First-principles data

PBEsol + defect scattering theory run on Al3Cu2 (P-3m1), N interstitial defect, displacing one Cu atom from its lattice site (remark: not checked against measurements; less reliable, as a host atom has left its site) finished: direction-averaged residual resistivity per atomic percent in the dilute limit = 29.5 μΩ cm per at.%